DFT results

| crystal | case | theory | remark | result |
|---|---|---|---|---|
| O interstitial near where Al2SiO5 meets the (0001) face of GaN | 0.4 Å into the amorphous Al2SiO5 from interface 2, the N face, (000-1), of GaN against Al2SiO5, bonded to 1 H + 1 N at charge 0, bonded to 2 Al at charge -2 | TASK | one site in one model; a metastable level in HSE06; includes a wider rearrangement of the stack; the defect moves or rebonds away from this site; the same calculation in HSE06 missed its lab check | thermodynamic charge-state transition energy (0/-1) from the valence band top of GaN 0.04 eV; thermodynamic charge-state transition energy (-1/-2) from the valence band top of GaN 0.07 eV |
| Si₂=N• dangling bond with added F near the polar-face Si3N4/GaN interface | amorphous Si3N4 on GaN(000-1) (N face), interface no. 2, 1.8 Å from the interface into the Si3N4 | HSE | one site in one model; a lower structure may be missing; the passivant doesn't stay bonded at the defect; the defect moves or rebonds away from this site; this method missed its lab check | thermodynamic charge-state transition energy (-1/-2) from the valence band top of GaN 1.78 eV |